Simulation summary

* the second transition state in the aqueous cleavage of the Ge-Ge bond of Ge(GeH3)3-GeH3 (a cluster model of germanium) by F⁻, 3 further explicit waters, etchant at 1 mol/L, direct path with no adduct; at this point: Ge-O forms and H transfer: ωB97M-V/SMD//B3LYP-D4 intrinsic atomic orbital charge on the central Ge 0.46 e, intrinsic atomic orbital charge on the leaving Ge -0.11 e, Ge-O Wiberg bond order (forming bond) 0.35
* gas-phase reaction AlMe2(OiPr) + H2O → AlMe2(OH) + iPrOH: transition-state theory on ωB97M-V//PBE0-D3(BJ) (remark: not checked against measurements; the saddle lies below the separated products; the reactants first form a complex; the barrier from the reactants' complex may be much higher) log10 of the rate per molecule in s⁻¹ under 100 Pa of the co-reactant (300 °C) 6.7, log10 of the rate per molecule in s⁻¹ under 100 Pa of the co-reactant (400 °C) 6.0
* the reaction Ru(cymene)(chd)* → Ru(cyclo[CH2CHCHCHCHCH])(cymene)* + H* on Ru(0001) precovered with 3.8 NH per nm², 1.59 nm² cell, chd: 1,3-cyclohexadiene, cymene: p-cymene: RPBE//rev-vdW-DF2 (remark: the reactant is unbound in this method, so this means little) activation barrier from the adsorbed reactant 1.70 eV
* structurally rearranged NH2- and NH-functionalized amorphous Si3N4 with fluorine in place of 2.6 NH2 groups per square nanometer, reaction NH2(surface) + 1/2 F2(g) → F(surface) + 1/2 N2(g) + H2(g), lateral cell area of 1.16 nm²: RPBE//r2SCAN+rVV10 (remark: not checked against measurements; its edge-sharing tetrahedra may be unusually reactive; one patch of a glass that a learned potential made) mean reaction energy (from zero up to this coverage) -2.97 eV
* clean Cu(111) surface versus an a-SiO2 surface with 4.1 OH groups per nm², initial uptake of tetrakis(ethylmethylamido)hafnium after the inhibitor bis(dimethylamino)dimethylsilane (100 Pa; a layer with a one-molecule gap in each cell wherever it stays), 10 Pa precursor partial pressure: transition-state theory on r2SCAN+rVV10 (no better than guessing on published processes) (remark: this method missed its lab check on sticking probabilities; first steps on ideal surfaces, not a film's selectivity; one patch of a glass that a learned potential made; the slab has a lower form; this approach missed its lab check on selectivity; uptake on Cu(111) may be too high; uptake on SiO2 may be too high) log10 of the uptake rate on Cu(111) over that on SiO2 (150 °C) 0.6, log10 of the uptake rate on Cu(111) over that on SiO2 (250 °C) 1.8, log10 of the uptake rate on Cu(111) over that on SiO2 (350 °C) 2.6
* a shorted capacitor of wurtzite Al0.67Sc0.33N (0001) between Nb(110) electrodes, 8 cation planes thick, ordered alloy with zigzag chains of the rarer cation, bcc Nb strained to fit the film, abrupt single-domain model: r2SCAN+rVV10 (remark: not checked against measurements; the electrode is strained by up to 5.1%) out-of-plane polarization in the film's middle as a share of the bulk's 101 %
* gas-phase DI process e⁻ + MoF2(NH2) → 2e⁻ + MoF2⁺ + NH2: ωB97M-V//ωB97X-D3(BJ) (remark: not checked against measurements) thermochemical threshold energy at 0 K 12.42 eV
* amorphous SiBCN with 8% H (modelled as Si28B24N54C8H10), reaction B-C + H2 → B-H + H-C of one molecule with one B-C bond, at one 1.72 Å bond picked for a low transition state, with the attacked B bonded to 1 N and 2 C, and the leaving C to 4 B at angles of 87°, 109° and 119° to the bond, with the molecule beside it, before it reacts: r2SCAN+rVV10 (remark: the glass is a bond-switching model) distance from the attacked B to the leaving C 1.72 Å, distance from the attacked B to the molecule's attacking H 4.62 Å, distance from the molecule's attacking H to the transferred H 0.75 Å, distance from the leaving C to the transferred H 5.83 Å
* gas-phase dissociation FeCpMe(CO) → FeCpMe + CO: ωB97M-V//ωB97X-D3(BJ) (remark: not checked against measurements; a structure keeps a stray imaginary mode) bond dissociation energy at 0 K 0.54 eV
* gaseous RuBr4⁺, cation of: ruthenium tetrabromide: ωB97M-V//ωB97X-D3(BJ) ground-state spin multiplicity 2
* anatase TiO2 (I41/amd), H on O's site: DD-RSH-CAM (remark: a further charge may be stable; this method missed its lab check) highest stable charge 1 e, lowest stable charge 0.00 e
* disordered RuO2 layer on Ru(0001), with 3.8 OH per nm² (a model of ruthenium's native oxide), reaction RuO4 → RuO3* + O*, lateral cell area: 1.57 nm²: RPBE//r2SCAN+rVV10 (remark: not checked against measurements; its electronic state is in doubt; one patch of a glass that a learned potential made) reaction energy (from the separated reactants to the adsorbed products) 0.40 eV